First-principles data

| compound | method | remark | result |
|---|---|---|---|
| N on Se's site beside a vacancy of Se in the same plane in free-standing monolayer 2H-WSe2 | HSE | not checked against measurements | E_form (neutral, N2(g) and Se(s) reservoirs) 4.48 eV |
| O adsorbed on free-standing single-layer 2H-WS2 | rev-vdW-DF2 | not checked against measurements | E_form (neutral, from O2 gas) -0.42 eV |